DFT results

V2Co3NiSi6 (R3m, #160) | MACE-MPA-0 (machine-learned potential) | bulk modulus: 155 GPa
SbTeSe3 (P21/m) | GGA-PBEsol | density of states within about 0.2 eV of the Fermi level: 0.350 states/eV per atom
Ti7NbS8 (P-6m2, #187) | PET-MAD-S 1.6 (machine-learned potential) | volume: 15 Å³/atom
CdHg2Zn2S5 (R3m, #160), at 2 GPa | r²SCAN | volume: 23 Å³/atom